Q: What does r2SCAN meta-GGA give for CsK2YNb2O8 (P3m1, no. 156)?
A: The misfit strain for the best symmetry-preserving match to 4H-SiC(0001) is 0.8 %, the minimum matching area on 4H-SiC(0001) within 2% lattice mismatch is 33 Å², the in-plane strain for the best simple match to a 4H-SiC(0001) substrate without symmetry breaking is 0.8 % and the epitaxial strain on 4H-SiC(0001) at the optimal simple lattice match is 0.8 %.